First-principles data

Calculations on EuNi3N3 (R-3) with r²SCAN yield a ρ of 6.73 g/cm³, a formation energy with respect to competing phases of 42 meV/atom, an atomisation energy per atom of 4.67 eV per atom and a density of states at the Fermi level of 0.44 per eV per atom. With r²SCAN, we obtain for Ti2V3N5 (C2/m, monoclinic) a ρ of 5.75 g/cm³, a formation energy with respect to competing phases of 39 meV/atom and a density of states at the Fermi level of 0.28 per eV per atom. Calculations on BaSrIn2Se5 (Pbca, orthorhombic) with r²SCAN yield a ρ of 5.12 g/cm³, a formation energy with respect to competing phases of 40 meV/atom and an atomisation energy per atom of 3.84 eV per atom. With r²SCAN, we obtain for AlZr3N5 (C2/m) a ρ of 5.36 g/cm³, a formation energy with respect to competing phases of 38 meV/atom and an atomisation energy per atom of 6.69 eV per atom. Calculations on SnSi6 (C2/m, monoclinic) with r²SCAN yield a ρ of 3.13 g/cm³, a formation energy with respect to competing phases of 42 meV/atom, an atomisation energy per atom of 4.43 eV per atom and a density of states at the Fermi level of 0.06 per eV per atom. Calculations on 2H alpha-indium sesquiselenide (P63mc, hexagonal) with r2SCAN+rVV10 yield a ρ of 5.64 g/cm³, a formation energy with respect to competing phases of -26 meV/atom and an atomisation energy per atom of 3.36 eV per atom. Experimentally, In2Se3 (orthorhombic) has a density of 5.67 g/cm³. Experimentally, In2Se3 (phase not stated) has a cohesive energy of 3.05 eV per atom (heats of formation). With r2SCAN+rVV10, we obtain for NiBi3 (Pnma, orthorhombic) a ρ of 10.90 g/cm³, an atomisation energy per atom of 3.13 eV per atom and a density of states at the Fermi level of 0.46 per eV per atom. Measurements on it find a density of 10.9 g/cm³ (single crystal, X-ray density, X-ray diffraction). Calculations on MgBe3SiP4 (P63mc, hexagonal) with r²SCAN yield a ρ of 2.41 g/cm³, a formation energy with respect to competing phases of 156 meV/atom and an atomisation energy per atom of 3.85 eV per atom. Calculations on Cr3S4 (I41/amd, tetragonal) with r²SCAN yield a ρ of 3.78 g/cm³, a formation energy with respect to competing phases of 21 meV/atom, an atomisation energy per atom of 4.18 eV per atom and a density of states at the Fermi level of 0.11 per eV per atom. When Cr3S4 (C2/m) is measured, the density is 4.16 g/cm³. With r2SCAN+rVV10, we obtain for Ba3ScInN4 (C2/c, monoclinic) a ρ of 4.93 g/cm³, a formation energy with respect to competing phases of 110 meV/atom, an atomisation energy per atom of 4.58 eV per atom and a density of states at the Fermi level of 0.31 per eV per atom. Calculations on double perovskite La2MgGeO6 with r²SCAN yield a ρ of 6.66 g/cm³, a formation energy with respect to competing phases of -26 meV/atom and an atomisation energy per atom of 6.15 eV per atom. Calculations on Re2Ru3Ir7 (Amm2, orthorhombic) with r²SCAN yield a ρ of 19.91 g/cm³, a formation energy with respect to competing phases of 2 meV/atom, an atomisation energy per atom of 7.14 eV per atom and a density of states at the Fermi level of 0.65 per eV per atom. Calculations on NiW2O6 (Pnnm, orthorhombic) with r2SCAN+U yield a ρ of 8.69 g/cm³ and a formation energy with respect to competing phases of 11 meV/atom. With r²SCAN, we obtain for Mg2Os2O7 (I4122, tetragonal) a ρ of 7.20 g/cm³, a formation energy with respect to competing phases of 132 meV/atom and an atomisation energy per atom of 5.30 eV per atom. Calculations on SrCrN2 (I-42d) with r²SCAN yield a ρ of 4.87 g/cm³, a formation energy with respect to competing phases of 183 meV/atom and an atomisation energy per atom of 4.57 eV per atom. Calculations on NiRh2Sb3 (R-3c) with r2SCAN+rVV10 yield a ρ of 9.47 g/cm³, a formation energy with respect to competing phases of 14 meV/atom, an atomisation energy per atom of 4.59 eV per atom and a density of states at the Fermi level of 0.48 per eV per atom. With r²SCAN, we obtain for RaRhCuH6 (P63/m) a ρ of 6.41 g/cm³. With r²SCAN, we obtain for strontium triarsenide (SrAs3) (C2/m, monoclinic) a ρ of 5.08 g/cm³, a formation energy with respect to competing phases of -40 meV/atom, an atomisation energy per atom of 3.32 eV per atom and a density of states at the Fermi level of 0.05 per eV per atom. With r²SCAN, we obtain for SrCu4O3 (I-4) a ρ of 5.35 g/cm³, a formation energy with respect to competing phases of 93 meV/atom and an atomisation energy per atom of 4.31 eV per atom. With r2SCAN+U, we obtain for TiNb2O4 (R-3m, rhombohedral) a ρ of 5.23 g/cm³, a formation energy with respect to competing phases of 269 meV/atom and a density of states at the Fermi level of 0.16 per eV per atom. With r2SCAN+U, we obtain for YMnO2(BO3) (P3, trigonal) a ρ of 4.50 g/cm³ and a formation energy with respect to competing phases of 50 meV/atom. Calculations on chromium diantimonide (CrSb2) (Pnnm, orthorhombic) with r2SCAN+rVV10 yield a ρ of 7.09 g/cm³, an atomisation energy per atom of 3.20 eV per atom and a density of states at the Fermi level of 0.231 per eV per atom. In the lab, it shows a density of 7.24 g/cm³ (loellingite). With r2SCAN+rVV10, we obtain for Ti2VTeSe4 (P-1, triclinic) a ρ of 5.68 g/cm³, a formation energy with respect to competing phases of 28 meV/atom, an atomisation energy per atom of 4.66 eV per atom and a density of states at the Fermi level of 0.51 per eV per atom. With r2SCAN+rVV10, we obtain for ZnGe2P2 (I41/amd, tetragonal) a ρ of 4.45 g/cm³, a formation energy with respect to competing phases of 52 meV/atom, an atomisation energy per atom of 3.55 eV per atom and a density of states at the Fermi level of 0.01 per eV per atom.